| Formula | System | Method | Remark | Shortest bond from adsorbate C to surface Hf [Å] | Largest change in C-C bond length on adsorption [Å] |
|---|---|---|---|---|---|
| pyrrole adsorbed on amorphous HfO2 with 6.7 OH per nm² | 0.84 intact molecules per nm² | r²SCAN+rVV10 | one small patch, and a learned potential made the glass | 2.97 | 0.010 |